crystal	case	functional	remark	net Rh growth per cycle at 100 °C [atoms/nm²]
thermal ALD of Rh on Rh(111) using RhH(PF3)4 and (CH3)3CNH2	doses: 10 Pa for 2 s then 100 Pa for 10 s, with 5 s purges	a mean-field microkinetic model on rev-vdW-DF2 (worse than guessing on published processes)	this model missed its lab check; no growth of Rh, with solid C favoured; that may be false, as this functional puts deposition too far uphill	0.00